r2SCAN+rVV10 gives monoclinic Ba₃Rh₂Bi₄ [C2/m, No. 12] a plasma energy ħω_p of 2.22 eV, a root-mean-square Fermi velocity of 3.62 ×10⁵ m/s, a ρ0 × λ of 38.1 ×10⁻¹⁶ Ω m², a smallest principal plasma frequency of 1.03 eV, a highest plasma frequency ωp in any direction of 2.91 eV and a ρλ product along the best axis of 21.5 ×10⁻¹⁶ Ω m².
r2SCAN gives tetragonal ZrFeAl₅ [P4/mmm, No. 123] (remark: metallic, and in good metals electrons carry most of the heat) a B/G of 1.32, a vl of 7.28 km/s, a shear-wave speed cs of 4.47 km/s, a mean acoustic wave velocity of 4.93 km/s, a θ_Debye of 580 K and a glass limit of κ_lat of 1.4 W/mK.